| Formula | Space group | Theory | Volume [Å³ per atom] |
|---|---|---|---|
| HfPd5 | Cmmm, no. 65 | SCAN+rVV10 | 15 |